Calculated properties

Formula  Symmetry  Case  Theory  a [Å]  Lattice parameter c [Å]  Calculated density [g/cc]  ⟨dNN⟩ [Å]  d_min(Rb–first shell) [Å]  Maximum first-shell Rb–neighbour separation r_max [Å]  experiment
RbN3  P4/mmm  at a pressure of 4 GPa  DFT-r2SCAN  3.514  5.502  3.117  1.619  2.940  2.940  RbN3 (tetragonal F5_2, I4/mcm) at ambient pressure: density = 2.787 g/cm³